Simulation summary

- CsRbSn2F6 (Pm), on the lattice of CsRbGe2F6: HSE06 computed smallest direct gap 3.333 eV
- KMgCuSe2 (P2/c): r²SCAN lowest optical phonon at the zone centre (negative if imaginary) -39.16 cm⁻¹, mean electronic relative permittivity 4.391, long-wavelength refractive index (mean over directions) 2.095
- LaRu2Cu2C (P4/mmm): PET-OMAD-S (machine-learned potential) volume 14.9 Å³/atom
- trigonal ZrSiC2 (P3m1), P = 7.5 GPa: revTPSS computed smallest direct gap 0.802 eV
- tetragonal lithium rhodium nickel carbide (LiRh2NiC) (P4/mmm): GGA-PBEsol volume 11.7 Å³/atom
- rhombohedral indium gallium arsenide (In2Ga5As7) (R3m): r²SCAN (remark: doubtful: the gap is so narrow that the bands may be inverted) hole mass (harmonic mean over directions) 0.103 m_e
- tetragonal MgBeGe2P4 (I-4): GGA-PBEsol volume 19.5 Å³/atom
- Sc8Zr2ZnHg (I4/mmm), +2% uniaxial strain along [110]: WC density of states within about 0.4 eV of the Fermi level 1.438 states/eV per atom
- rhombohedral TiNb3Ru intermetallic (R3m): MS0 energy of formation -0.22 eV/atom
- tetragonal GaRh3 intermetallic (I4/mmm): GGA-PBEsol density of states within about 0.2 eV of the Fermi level 0.812 states/eV per atom, mean Fermi velocity 2.270 10⁵ m/s, Drude plasma energy (mean over directions) 3.169 eV, Drude plasma energy (in the basal plane) 3.226 eV, Drude plasma energy (along c) 3.053 eV, resistivity times mean free path, ρλ (mean over directions) 18.28 10⁻¹⁶ Ω m²
- monoclinic zirconium vanadium selenide (ZrVSe4) (C2/m): rVV10 (remark: without LO-TO splitting) top optical phonon 249 cm-1
- orthorhombic barium strontium magnesium telluride (BaSr2MgTe4) (Cmmm): GGA-PBEsol static permittivity 15.4